First-principles data

formula  system  method  remark  result
TiN(100) (clean surface)  reaction MoCl5 → MoCl4* + Cl* at a full inhibitor layer of iodoethane (bound by EtI → C2H5* + I*; 1.7 per nm²), surface cell area 1.78 nm², p = 10 Pa  transition-state theory on rev-vdW-DF2//r2SCAN+rVV10  not checked against measurements; its electronic state is in doubt; the inhibitors move aside, over an unknown barrier; the product can fall back, so it assumes a further step that takes 1 s; with estimated vibrations  log10 of the net rate per site in s⁻¹, ignoring competing reactions (250 °C) -1.5; log10 of the net rate per site in s⁻¹, ignoring competing reactions (400 °C) -1.0; log10 of the net rate per site in s⁻¹, ignoring competing reactions (550 °C) -0.7
amorphous SiO2 surface bearing 4.1 OH groups per nm²  reaction O-[C3H9Si]* + AlHMe2 → O-AlHMe* + [C3H9Si]Me (AlHMe2 = hydridodimethylaluminium) at a full inhibitor layer of (dimethylamino)trimethylsilane (bound by SiMe3(NMe2) + H* → SiC3H9* + C2H7N; 2.8 per nm²), surface cell area 1.45 nm², p = 10 Pa  transition-state theory on rev-vdW-DF2//r2SCAN+rVV10  not checked against measurements; one patch of a glass that a learned potential made; the slab has a lower form; with estimated vibrations  log10 of the net rate per site in s⁻¹, ignoring competing reactions (150 °C) -11.3; log10 of the net rate per site in s⁻¹, ignoring competing reactions (250 °C) -9.6; log10 of the net rate per site in s⁻¹, ignoring competing reactions (350 °C) -8.4
amorphous HfO2 with 6.7 OH per nm²  reaction O-[C3H9Si]* + LaCp3 → O-La(C5H5)2* + [C3H9Si]C5H5 (LaCp3 = tris(cyclopentadienyl)lanthanum) at a full inhibitor layer of (dimethylamino)trimethylsilane (bound by SiMe3(NMe2) + H* → SiC3H9* + C2H7N; 2.5 per nm²), less one molecule per cell,, 1.19 nm² cell, gas at 10 Pa  transition-state theory on ωB97M-V//r2SCAN+rVV10  not checked against measurements; a spectator ligand has slipped on or left its metal; one patch of a glass that a learned potential made; with estimated vibrations  log10 of the net rate per site in s⁻¹, ignoring competing reactions (150 °C) -18.6; log10 of the net rate per site in s⁻¹, ignoring competing reactions (250 °C) -13.9; log10 of the net rate per site in s⁻¹, ignoring competing reactions (350 °C) -12.1
bare W(110)  reaction [C4H9S]* + MoCl5 → Cl* + [C4H9S]MoCl4 at a full inhibitor layer of butanethiol (bound by BuSH → C4H9S* + ½ H2; 6.1 per nm²), 1.48 nm² cell, gas at 10 Pa  transition-state theory on rev-vdW-DF2//r2SCAN+rVV10  not checked against measurements; each molecule is taken to wait as the bound ion; from a constrained structure, not a true saddle; other bonds change too; the adsorbed precursor is ionized, so this holds only at about one per cell; the separated products may be too high; the top may be a constrained point on the way into the layer; with estimated vibrations  log10 of the net rate per site in s⁻¹, ignoring competing reactions (250 °C) -23.3; log10 of the net rate per site in s⁻¹, ignoring competing reactions (400 °C) -18.4; log10 of the net rate per site in s⁻¹, ignoring competing reactions (550 °C) -15.2
bare ruthenium(0001)  reaction SiC2H5Cl2* → SiCH3Cl* + CH2* + Cl* at a full inhibitor layer of dichlorodimethylsilane (bound by SiMe2Cl2 → SiC2H5Cl2* + ½ H2; 2.5 per nm²), 1.57 nm² supercell  transition-state theory on r2SCAN+rVV10  this method missed its lab check on layers' densities and losses; faster ways of decomposing weren't searched; for a layer that isn't crowded; no saddle was found; other bonds change too; some of the layer's molecules broke further as it was packed; the product can fall back, so it assumes a further step that takes 1 s; the products may lie far above their lowest places; with estimated vibrations  log10 of the net rate per site in s⁻¹, ignoring competing reactions (150 °C) 12.9; log10 of the net rate per site in s⁻¹, ignoring competing reactions (250 °C) 12.6; log10 of the net rate per site in s⁻¹, ignoring competing reactions (350 °C) 10.8; log10 of the net rate per site in s⁻¹, ignoring competing reactions (450 °C) 9.3
bare copper(111)  reaction [C4H11O3Si]* + Ru(tmm)(CO)3 → [C4H11O3Si]Ru(tmm)(CO)2* + CO (Ru(tmm)(CO)3 = tricarbonyl(trimethylenemethane)ruthenium) at a full inhibitor layer of butyltrihydroxysilane (bound by Si(nBu)(OH)3 → SiC4H11O3* + ½ H2; 5.4 per nm²), surface cell area 1.48 nm², p = 10 Pa  transition-state theory on optB88-vdW//r2SCAN+rVV10  not checked against measurements; from a constrained structure, not a true saddle; the final products' energy is unknown; the reference layer relaxed to a lower form; with estimated vibrations  log10 of the net rate per site in s⁻¹, ignoring competing reactions (150 °C) -70.3; log10 of the net rate per site in s⁻¹, ignoring competing reactions (250 °C) -57.1; log10 of the net rate per site in s⁻¹, ignoring competing reactions (350 °C) -48.1